Calculated properties

C6O2F4 (P2_1/c, monoclinic) by r2SCAN+rVV10 → conduction-band effective mass 2.60 m0
Mg6RhBi2 (P-62m) by r²SCAN (remark: metallic, and in good metals electrons carry most of the heat) → bulk modulus divided by modulus of rigidity 3.48, longitudinal speed of sound 3.53 km/s, transverse sound velocity 1.61 km/s, average sound speed v_avg 1.81 km/s, θ_D 190 K, minimum lattice contribution to the thermal conductivity 0.47 W/mK
Rb3Bi2PuS6 (C2/m) by r2SCAN+rVV10 → Pu-projected spin moment magnitude from a calculation with spin-orbit coupling 4.57 μB
Nb2RhPd (P4/mmm) by r²SCAN → real part of the relative permittivity at 633 nm -11, imaginary part of the relative permittivity at 633 nm 30